hybrid DFT (HSE06) run on ScAuSe2 [P-3m1, trigonal] finished: crystallographic density D_x = 7.687 g cm⁻³, ⟨d_NN⟩ = 2.758 Å, lattice constant a = 3.934 Å, c-axis length = 6.447 Å, average distance from the Au site to its 6 nearest neighbors = 2.841 Å
DFT (PBEsol) run on Na2LiAgBe4Sb4 [C2/m, monoclinic] finished: crystallographic density D_x = 4.752 g cm⁻³, ⟨d_NN⟩ = 2.621 Å, lattice constant a = 17.69 Å, lattice parameter b = 4.130 Å, c-axis length = 7.148 Å, lattice angle β of the conventional cell = 113.7 deg